At the transition-state theory on optB88-vdW//r²SCAN+rVV10 level, the reaction O-H* + TiBr4 → O-TiBr3* + HBr at a full inhibitor layer of (dimethylamino)trimethylsilane (bound by SiMe3(NMe2) + H* → SiC3H9* + C2H7N; 2.8 per nm²) on a-SiO2 (4.1 OH/nm²) (1.45 nm² periodic slab, gas held at 10 Pa) (remark: not checked against measurements; one patch of a glass that a learned potential made; the slab has a lower form; with estimated vibrations) shows a log10(k/s⁻¹) from the adsorbed state at 400 °C of -3.5.
According to transition-state theory on rev-vdW-DF2//r²SCAN+rVV10, the reaction GeCl4 → GeCl3* + Cl* on a-HfO2 (6.7 OH/nm²) (1.19 nm² periodic slab, gas held at 10 Pa) (remark: this method missed its lab check on sticking probabilities; a higher saddle may lie on the way; a lower path may exist; one patch of a glass that a learned potential made; with estimated vibrations) has a log10(k/s⁻¹) from the adsorbed state at 250 °C of 6.8.
At the transition-state theory on optB88-vdW//r²SCAN+rVV10 level, the reaction Hf(NMe2)4 → Hf(NMe2)3* + NMe2* (Hf(NMe2)4 = tetrakis(dimethylamido)hafnium) at a full inhibitor layer of aniline (bound by aniline → C6H6N* + ½ H2; 3.3 per nm²) on bare (10-10) face of ruthenium (0.92 nm² periodic slab, gas held at 10 Pa) (remark: not checked against measurements; crowded by its periodic images; its electronic state is in doubt; r2SCAN+rVV10's magnetism here may be an artefact; the inhibitors move aside, over an unknown barrier; with estimated vibrations) shows a log10(k/s⁻¹) from the adsorbed state at 250 °C of -19.1.
According to transition-state theory on ωB97M-V//r²SCAN+rVV10, the reaction N-H* + Ru(EtCp)2 → N-Ru(EtCp)* + EtCpH (Ru(EtCp)2 = bis(ethylcyclopentadienyl)ruthenium) at a full inhibitor layer of octylphosphonic acid (bound by OctPO3H2 + NH2* → PC8H18O3* + NH3; 4.3 per nm²), less one molecule per cell, on amorphous Si3N4 with 4.3 NH2 and 4.3 NH per nm² (1.16 nm² cell, gas at 10 Pa) (remark: not checked against measurements; from a constrained structure, not a true saddle; its edge-sharing tetrahedra may be unusually reactive; one patch of a glass that a learned potential made; the reference layer relaxed to a lower form; the slab has a lower form; with estimated vibrations) has a log10(k/s⁻¹) from the adsorbed state at 250 °C of -53.6.
At the transition-state theory on optB88-vdW//r²SCAN+rVV10 level, the reaction O-H* + Ru(tmm)(CO)3 → O-Ru(CO)3(tmm·H)* (Ru(tmm)(CO)3 = tricarbonyl(trimethylenemethane)ruthenium) at a full inhibitor layer of (dimethylamino)trimethylsilane (bound by SiMe3(NMe2) + H* → SiC3H9* + C2H7N; 2.8 per nm²) on wurtzite CoO(0001) with 5.7 bridging OH per nm² (a model of cobalt's native oxide) (1.40 nm² cell, gas at 10 Pa) (remark: not checked against measurements; from a constrained structure, not a true saddle; this method nearly closes the oxide's gap; with estimated vibrations) shows a log10(k/s⁻¹) from the adsorbed state at 250 °C of -33.1.
According to transition-state theory on rev-vdW-DF2//r²SCAN+rVV10, the reaction MoO2(acac)2 → C10H13MoO6* + H* (by C-H scission; MoO2(acac)2 = bis(acetylacetonato)dioxomolybdenum) at a full inhibitor layer of butanethiol (bound by BuSH → C4H9S* + ½ H2; 6.1 per nm²) on bare (110) face of tungsten (1.48 nm² periodic slab, gas held at 10 Pa) (remark: not checked against measurements; from a constrained structure, not a true saddle; with estimated vibrations) has a log10(k/s⁻¹) from the adsorbed state at 250 °C of -52.2.
At the transition-state theory on optB88-vdW//r²SCAN+rVV10 level, the reaction [C7H5O2]* + Ru(tmm)(CO)3 → [C7H5O2]Ru(tmm)(CO)2* + CO (Ru(tmm)(CO)3 = tricarbonyl(trimethylenemethane)ruthenium) at a full inhibitor layer of benzoic acid (bound by PhCOOH → C7H5O2* + ½ H2; 5.6 per nm²), less one molecule per cell, on TiN(100) (clean surface) (1.78 nm² periodic slab, gas held at 10 Pa) (remark: not checked against measurements; from a constrained structure, not a true saddle; with estimated vibrations) shows a log10(k/s⁻¹) from the adsorbed state at 250 °C of -58.6.
According to transition-state theory on rev-vdW-DF2//r²SCAN+rVV10, the reaction Ge-H* + MoCl5 → Ge-MoCl4* + HCl on Si0.5Ge0.5(100) surface with each dimer's Si bearing OH and its Ge bearing H, on alternate sides of the dimer row (1.22 nm² periodic slab, gas held at 10 Pa) (remark: this method missed its lab check on sticking probabilities; a higher saddle may lie on the way; an unconfirmed saddle; one random arrangement of the alloy; with estimated vibrations) has a log10(k/s⁻¹) from the adsorbed state at 250 °C of 5.4.